DFT results

Formula & System & Method & Remark & Quadrupole coupling C_Q of ¹⁷O [MHz] & Field-gradient asymmetry η \\
\hline
reduced-density amorphous InGaZnO4 (ρ = 5.53 g cm⁻³) & O atom (bonded to 2 Ga and 1 Zn at 1.83 to 1.94 Å), sample 1, generated by quenching, no defect introduced & r²SCAN & such values missed their lab check; a learned potential made the glass & 5.00 & 0.67 \\